Computed values

compound	space group	method	result
fcc Sn	-	r²SCAN+rVV10	net magnetization 0.00 μB/atom
PbNb2O6	P-31m	r2SCAN	formation energy from the elements -2.58 eV atom⁻¹